According to r2SCAN on r2SCAN+rVV10 geometries, a C atom (in C13H17HfO4; bonded to O and 3 C) of the adsorbed product of the step O-Hf(MeCp)2(OMe)* + O3 → O-Hf(MeCp)(OMe)(MeCpO3)* (earlier: Hf(MeCp)2Me(OMe) binds at O-H and loses Me as CH4) on α-cristobalite SiO2(101) with 4.9 single silanols per nm² (coverage 0.61 per nm²) (remark: the product may have lower forms) has a net Bader charge of the carbon atom in the ground state of 0.41 e, a Q_Bader of C (final state, incl. core-hole charge) of -0.59 e and a screening electrons gained by the adsorbate with the core hole (Bader count, which overstates charge transfer) of 0.08.

At the r2SCAN on r2SCAN+rVV10 geometries level, a C atom (bonded to H, 2 C and Co; one of 9 alike) of intact adsorbed CoCp2 on Ru(0001)-(2×2) with 0.25 ML of O in hcp sites (coverage 0.99 per nm²) shows a net Bader charge of the carbon atom in the ground state of -0.20 e and a range of initial-state C 1s core-level shifts among like atoms (max − min) of 0.24 eV.